When TiV3O9 [C2/m] is calculated with r2SCAN+U, the density is 3.69 g/cm³ and the energy above competing phases is 46 meV/atom. When NaTl2InF6 [Fm-3m] is calculated with r2SCAN, the density is 6.78 g/cm³, the energy above competing phases is -35 meV/atom and the cohesive energy is 3.84 eV/atom. We ran r2SCAN on PtVO4 [I4_1md] and found that its density is 8.30 g/cm³, its energy above competing phases is 37 meV/atom and its cohesive energy is 5.27 eV/atom. When NiSn [P63/mmc] is calculated with r2SCAN, the density is 8.67 g/cm³, the energy above competing phases is -3 meV/atom, the cohesive energy is 4.17 eV/atom and the states at Fermi level is 0.48 per eV per atom. When MgV3O7 [Pnma] is calculated with r2SCAN+U, the density is 3.65 g/cm³ and the energy above competing phases is 30 meV/atom. We ran r2SCAN on NbS [P-6m2] and found that its density is 6.64 g/cm³, its energy above competing phases is 83 meV/atom, its cohesive energy is 5.76 eV/atom and its states at Fermi level is 0.63 per eV per atom. We ran r2SCAN on Ti3WC4 [R-3m] and found that its density is 7.67 g/cm³, its energy above competing phases is 57 meV/atom, its cohesive energy is 7.31 eV/atom and its states at Fermi level is 0.23 per eV per atom. We ran r2SCAN on HfVTc [Imma] and found that its density is 11.06 g/cm³, its energy above competing phases is -24 meV/atom, its cohesive energy is 6.17 eV/atom and its states at Fermi level is 0.53 per eV per atom. We ran r2SCAN on MnP-type PtGe [Pnma] and found that its density is 13.54 g/cm³, its energy above competing phases is -32 meV/atom, its cohesive energy is 5.25 eV/atom and its states at Fermi level is 0.24 per eV per atom. When MnAu [P4/mmm] is calculated with r2SCAN, the density is 12.72 g/cm³, the energy above competing phases is -12 meV/atom, the cohesive energy is 3.67 eV/atom and the states at Fermi level is 0.34 per eV per atom. When Ba4Nb4O11 [P4/mmm] is calculated with r2SCAN, the density is 6.61 g/cm³, the energy above competing phases is 83 meV/atom, the cohesive energy is 6.36 eV/atom and the states at Fermi level is 0.22 per eV per atom. When spinel MgSc2S4 is calculated with r2SCAN, the density is 2.66 g/cm³, the energy above competing phases is -14 meV/atom and the cohesive energy is 5.15 eV/atom. We ran r2SCAN on Tl2Pt2O7 [Fd-3m] and found that its density is 11.44 g/cm³, its energy above competing phases is -155 meV/atom and its cohesive energy is 4.07 eV/atom. We ran r2SCAN on tetragonal β-Bi2O3 and found that its density is 8.91 g/cm³, its energy above competing phases is 8 meV/atom and its cohesive energy is 3.89 eV/atom. Experimentally, it has a density of 9.14 g/cm³ (β, tetragonal). Experimentally, Bi2O3 (monoclinic, P21/c) has a cohesive energy of 3.573 eV per atom (0 K). When NaAcS2 [I4_1/amd] is calculated with r2SCAN+rVV10, the density is 4.79 g/cm³, the energy above competing phases is -12 meV/atom and the cohesive energy is 4.89 eV/atom. When Ti3Si2 [P4/mbm] is calculated with r2SCAN, the density is 4.38 g/cm³, the energy above competing phases is 13 meV/atom, the cohesive energy is 5.47 eV/atom and the states at Fermi level is 0.75 per eV per atom. We ran r2SCAN+rVV10 on chalcopyrite LiGaTe2 [I-42d] and found that its density is 4.67 g/cm³, its energy above competing phases is -20 meV/atom and its cohesive energy is 3.13 eV/atom. When AlN [F-43m] is calculated with r2SCAN, the density is 3.27 g/cm³, the energy above competing phases is 24 meV/atom and the cohesive energy is 5.81 eV/atom. In experiments on AlN (P63mc), the density is 3.255 g/cm³ and the cohesive energy is 263.6 kcal/mol. When CsCaPO4 [P21/m] is calculated with r2SCAN, the density is 3.70 g/cm³, the energy above competing phases is -4 meV/atom and the cohesive energy is 5.35 eV/atom. When Ba2CoReO6 [Fm-3m] is calculated with r2SCAN, the density is 7.79 g/cm³ and the cohesive energy is 5.68 eV/atom. We ran r2SCAN+U on Sc7V9O24 [P1] and found that its density is 4.35 g/cm³ and its energy above competing phases is 13 meV/atom. We ran r2SCAN on SrSiO3 [Pm-3m] and found that its density is 5.55 g/cm³, its energy above competing phases is 278 meV/atom and its cohesive energy is 5.99 eV/atom. Experimentally, SrSiO3 (hexagonal SrSiO3) has a density of 3.65 g/cm³ (single crystal). We ran rev-vdW-DF2 on HfTe5 [Cmcm] and found that its density is 6.78 g/cm³, its energy above competing phases is -4 meV/atom and its states at Fermi level is 0.07 per eV per atom. In the lab, HfTe5 (Cmcm) shows a density of 6.858 g/cm³ (X-ray lattice constants). We ran r2SCAN on Fe7Ge [P4/mmm] and found that its density is 7.99 g/cm³, its energy above competing phases is 70 meV/atom, its cohesive energy is 4.55 eV/atom and its states at Fermi level is 0.56 per eV per atom. When Cu2CdSiTe2S2 [Fmm2] is calculated with r2SCAN+rVV10, the density is 5.31 g/cm³, the energy above competing phases is 73 meV/atom and the cohesive energy is 3.55 eV/atom. We ran r2SCAN on Fe2IrGa [F-43m] and found that its density is 11.97 g/cm³, its energy above competing phases is 22 meV/atom, its cohesive energy is 5.08 eV/atom and its states at Fermi level is 0.63 per eV per atom. We ran OFR2 on Fe3Co3Ga2 [Pmmm] and found that its density is 8.78 g/cm³ and its states at Fermi level is 0.55 per eV per atom. We ran r2SCAN+rVV10 on KTlS [P2_1/m] and found that its density is 4.97 g/cm³, its energy above competing phases is -28 meV/atom and its cohesive energy is 3.00 eV/atom. We ran r2SCAN on Pt4SeS3 [P-4m2] and found that its density is 10.24 g/cm³, its energy above competing phases is 14 meV/atom and its cohesive energy is 4.76 eV/atom. We ran r2SCAN on Sc4Ir3 [R-3] and found that its density is 10.38 g/cm³, its energy above competing phases is 44 meV/atom, its cohesive energy is 6.32 eV/atom and its states at Fermi level is 0.30 per eV per atom. When FeAlTiO5 [C2/m] is calculated with r2SCAN+U, the density is 4.02 g/cm³ and the energy above competing phases is 59 meV/atom. We ran r2SCAN+U on Sc4V2O9 [P-3c1] and found that its density is 4.21 g/cm³ and its energy above competing phases is 48 meV/atom.